DFT results

## bare Co(0001), C atom (in CH3; bonded to 3 H, and to 3 Co of the surface) of the adsorbed product of the step GaMe3 → GaMe2* + Me*, coverage 1.19 per nm²
RPBE ΔSCF on r²SCAN+rVV10 geometries results
remark: its lab check passed, but had no case like this; the product may have lower forms
E<sub>B</sub>(C 1s) (E<sub>F</sub> = 0, calibrated to one experimental line): 283.89 eV

## α-cristobalite SiO2(101) with 4.9 single silanols per nm², C atom (in C10H10O3Y; bonded to H, 2 C and Y; C-C 1.41 to 1.42 Å, C-Y 2.61 Å; one of 7 alike) of the adsorbed product of the step O-Y(C5H5)2* + O3 → O-Y(C5H5)(C5H5O3)* (earlier: YCp3 binds at O-H and loses Cp as CpH), coverage 0.61 per nm²
r²SCAN ΔSCF on r²SCAN+rVV10 geometries results
remark: its lab check passed, but had no case like this; the product may have lower forms
binding energy E<sub>b</sub> of the carbon 1s level with respect to the vacuum level of the surface without adsorbates (calibrated to one measured line): 289.51 eV

## unfunctionalized (0001) face of hexagonal La<sub>2</sub>O<sub>3</sub>, C atom (bonded to H and 2 C; one of 3 alike) of intact adsorbed aniline, surface concentration Γ = 0.83 nm⁻²
HSE06 ΔSCF on r²SCAN+rVV10 geometries results
remark: its lab check passed, but had no case like this; a little less sure, as it converged slowly
binding energy E<sub>b</sub> of the carbon 1s level with respect to the vacuum level of the surface without adsorbates (calibrated to one measured line): 289.57 eV

## hydroxylated α-Al<sub>2</sub>O<sub>3</sub>(1-102) substrate with 4.1 × 10¹⁴ terminal and 4.1 × 10¹⁴ bridging OH groups per cm², C atom (bonded to 3 H and C) of intact adsorbed acetic acid, surface concentration Γ = 0.82 nm⁻²
r²SCAN ΔSCF on r²SCAN+rVV10 geometries results
remark: a bond of the surface opens
binding energy E<sub>b</sub> of the carbon 1s level with respect to the vacuum level of the surface without adsorbates (calibrated to one measured line): 290.04 eV

## bare, unpassivated (001) surface of the monoclinic polymorph of HfO<sub>2</sub>, C atom (bonded to 3 C, and to Hf of the surface) of intact adsorbed Ru(EtCp)2, surface concentration Γ = 0.95 nm⁻²
r²SCAN ΔSCF on r²SCAN+rVV10 geometries results
remark: its lab check passed, but had no case like this; the surface is metastable, as it has a lower form; partly dissociated, with a bond stretched by over 18%; a bond of the surface opens; less sure, as electrons probably drifted into a level that the hole pulls down
binding energy E<sub>b</sub> of the carbon 1s level with respect to the vacuum level of the surface without adsorbates (calibrated to one measured line): 289.85 eV

## hydroxyl-covered monoclinic ZrO<sub>2</sub>(-111) with a bridging OH density of 4.5 × 10¹⁴ cm⁻², C atom (in C9H17N2O3Zr; bonded to H, 2 C and Zr; one of 5 alike) of the adsorbed product of the step O-Zr(C5H5)(NMe2)2* + O3 → O-Zr(C5H5)(NMe2)(NMeCH2-OOOH)* (earlier: ZrCp(NMe2)3 binds at O-H and loses NMe2 as HNMe2), surface concentration Γ = 0.75 nm⁻²
PBEsol ΔSCF on r²SCAN+rVV10 geometries results
remark: its lab check passed, but had no case like this; the product may have lower forms
binding energy E<sub>b</sub> of the carbon 1s level with respect to the vacuum level of the surface without adsorbates (calibrated to one measured line): 289.24 eV

## pristine p(2×2)-reconstructed Si(100) with buckled dimers, C atom (bonded to 3 H and C; one of 4 alike) of intact adsorbed SiH2(NEt2)2, surface concentration Γ = 0.42 nm⁻²
r²SCAN ΔSCF on r²SCAN+rVV10 geometries results
remark: its lab check passed, but had no case like this; partly dissociated, with a bond stretched by over 18%; at best metastable, as a reacted form is lower
binding energy E<sub>b</sub> of the carbon 1s level with respect to the vacuum level of the surface without adsorbates (calibrated to one measured line): 290.09 eV

## β-Si3N4(0001) with 6.0 OH and 6.0 NH per nm², C atom (bonded to 3 H and In; one of 3 alike) of intact adsorbed InMe3, coverage 0.67 per nm²
PBEsol ΔSCF on r²SCAN+rVV10 geometries results
remark: its lab check passed, but had no case like this; the surface is metastable, as it has a lower form
binding energy E<sub>b</sub> of the carbon 1s level with respect to the vacuum level of the surface without adsorbates (calibrated to one measured line): 288.84 eV

## Ru(0001)-(2×2) with 0.25 ML of O in hcp sites, C atom (bonded to 2 H, N and C; C-N 1.46 Å, C-C 1.53 Å; one of 5 alike) of intact adsorbed Hf(NEt2)4, surface concentration Γ = 0.57 nm⁻²
PBEsol ΔSCF on r²SCAN+rVV10 geometries results
remark: its lab check passed, but had no case like this; a charge-transfer final state, so the main line may lie higher
E<sub>B</sub>(C 1s) (E<sub>F</sub> = 0, calibrated to one experimental line): 285.47 eV

## clean Al(111), C atom (in C12H10Co2O6; bonded to C, O and Co, and to Al of the surface; one of 2 alike) of reacted dicobalt hexacarbonyl tert-butylacetylene (rearranged), surface concentration Γ = 0.91 nm⁻²
r²SCAN ΔSCF on r²SCAN+rVV10 geometries results
remark: its lab check passed, but had no case like this; other products may be lower
E<sub>B</sub>(C 1s) (E<sub>F</sub> = 0, calibrated to one experimental line): 284.96 eV